Simulation summary

amorphous Ta2O5 with 4.7×10¹⁴ OH/cm², reaction [C5H7O2]* + HfCl4 → Cl* + [C5H7O2]HfCl3* at a full inhibitor layer of acetylacetone (enol) (bound by Hacac + OH* → C5H7O2* + H2O; 3.1 per nm²), less one molecule per cell,, 1.27 nm² supercell, gas pressure 10 Pa
functional: transition-state theory on r²SCAN+rVV10
remark: not checked against measurements; a higher saddle may lie on the way; from a constrained structure, not a true saddle; one patch of a glass that a learned potential made; the slab has a lower form; with estimated vibrations
base-10 logarithm of the Arrhenius A factor for reaction from the adsorbed precursor state in s⁻¹ at 250 °C: 13.1
lg(k/s⁻¹) for the reaction starting from the adsorbed state, 250 °C: -3.0

clean Ru(0001) surface, reaction Ru(dmbd)(CO)3 → C9H9O3Ru* + H* (by C-H scission; Ru(dmbd)(CO)3 = tricarbonyl(2,3-dimethylbutadiene)ruthenium) at a full inhibitor layer of pyridine (bound by pyridine → pyridine*; 2.5 per nm²), 1.57 nm² supercell, gas pressure 10 Pa
functional: transition-state theory on r²SCAN+rVV10
remark: not checked against measurements; with estimated vibrations
base-10 logarithm of the Arrhenius A factor for reaction from the adsorbed precursor state in s⁻¹ at 250 °C: 11.7
lg(k/s⁻¹) for the reaction starting from the adsorbed state, 250 °C: -5.8